## Cs3 In1 S3 (C2/m, No. 12)
r2SCAN+rVV10 results
density: 3.94 g/cm³
energy above competing phases: -39 meV/atom
cohesive energy: 3.35 eV/atom

## Al1 Co3 Si5 (Imm2, No. 44)
r2SCAN results
density: 4.94 g/cm³
energy above competing phases: 34 meV/atom
cohesive energy: 4.95 eV/atom
states at Fermi level: 0.45 per eV per atom

## Sr2NiPdB2N2 (P-4m2)
PBEsol results
density: 5.95 g/cm³
energy above competing phases: 16 meV/atom
states at Fermi level: 0.11 per eV per atom

## InVF3 (Pm-3m)
r2SCAN+rVV10 results
density: 5.15 g/cm³
energy above competing phases: 106 meV/atom
cohesive energy: 4.57 eV/atom